Q: What does r²SCAN with semicore states give for an O atom (bonded to 2 In and 2 Ga at 1.91 to 2.24 Å) in InGaZnO4 (amorphous) (quenched sample no. 2, free of defects) (remark: such values missed their lab check; a learned potential made the glass)?
A: The NQCC C_Q for ¹⁷O is 2.03 MHz.